With HSE06+D3(BJ), we obtain for Zr2SnPtSe8 in #156 a calculated energy gap of 0.2 eV.